Calculated properties

Ba6Te2Se3S (No. 12) was studied in r2SCAN and r2SCAN+rVV10, where its highest polar LO phonon frequency equals 193 1/cm. Within r2SCAN+rVV10 and HSE06, C10H8MnO6 (No. 15) is found to have an ε_inf of 2.78, a vibrational part of the static dielectric constant of 1.37, a refractive index n of 1.67, an optical birefringence of 0.274, a below-gap reflectance of 0.063 and an electronic polarizability αe of 22.4 Å³ per formula unit.